Computed values

Crystal  Space group  System  Functional  Remark  Computed band-gap energy [eV]
LiNaBi2Se4  P2/m  -  GW (G₀W₀@r2SCAN)  -  1.79
TiAu2Ag6  P-1, #2  cell parameters taken from MnAu2Ag6  hybrid DFT (HSE06)  -  0.00
Ca5Ir3S12  P-62m, #189  under uniaxial strain of +1.6% in the [1-100] direction, other dimensions fixed  hybrid DFT (HSE06)  -  0.00
Co4Ga3Al  R-3m  -  r2SCAN-L  -  0.00
V2Pt2Se5Te3  P3m1, #156  -  hybrid DFT (HSE06)  -  0.00
C14H18Ag2Cl4As2  C2/m  -  HISS  -  0.00
CdGeI4  C2/m, #12  -  r2SCANh  -  2.74
Nb6MoMn  Cmmm, #65  -  TASK  -  0.00
Ge2Si3C2  R3m, #160  -  r2SCAN+rVV10  -  0.00
Ag3C  P6322  -  hybrid DFT (HSE06)  -  0.00
Sr2Sc2O5  C2/m  -  DFT-PBEsol  -  3.54
calcium zirconium selenide  Pnma, #62  cell parameters taken from SrZrSe3  hybrid DFT (HSE06)  -  1.25
HfZr2CrN4  C2, #5  -  hybrid DFT (HSE06)  -  0.00
NiFe3O6  Cmmm, #65  uniaxial strain ε = -1.5% along [001]  AM05  -  0.00
PbGe2Cl6  C2/m, #12  -  LMBJ  -  3.94
CoN  F-43m  -1% biaxial strain in the (110) plane  PBEsol+DMFT  -  0.00
MgZn6S6Se  R3m, #160  P = 1 GPa  DFT (LDA)  -  1.66
CsZnCdBO3Cl2  R3  at 0.5 GPa  PBEsol0  -  5.51
SrAg2SeTe  P3m1, #156  +1.5% (10-10) biaxial strain  DD-PBE0  -  1.03
Rb3TaTe4  I-43m, #217  -  rMGGAC  -  1.97
Pb2In2O5  Immm, #71  -  hybrid DFT (HSE06)  -  1.77
MnNi5Cu2  I4/mmm, #139  -  BEEF-vdW  -  0.00
Mg2Ta2O7  C2/m, #12  -  hybrid DFT (HSE06)  -  5.57
TaMnGa  I4mm, #107  -  hybrid DFT (HSE06)  -  0.00
CaPb2Te3  Immm  -  TASK  -  2.09
Sc3PbO  Pm-3m, #221  -  DFT (r2SCAN)  -  0.00
TlSe-type In0.5Ga0.5Se  -  +1.2% (001) biaxial strain  HSEsol+SOC  doubtful: the gap is so narrow that the bands may be crossed or inverted  0.05
PdCu4  Immm  -  HSEsol  -  0.00
RhCoRu2Ni2  Cm, #8  P = 4 GPa  hybrid DFT (HSE06)  -  0.00
AgCuCdSiTe4  I-4, #82  +0.8% (001) biaxial strain  hybrid DFT (HSE06)  -  1.12
Fe3Al2  Fdd2, #43  -  PBEsol+DMFT  -  0.00
Zr2CrTi2Mn  Cmcm, #63  -  HISS  doubtful: it relaxed to a cell whose proportions differ from the given one's by over 8%  0.00